First-principles data

[r²SCAN+rVV10] platinum(II) sulfate (PtSO4) (#23): electron band mass = 1.60 m_0
[r2SCAN] SrEuTcH6 (F-43m): electron band mass = 15.00 m_0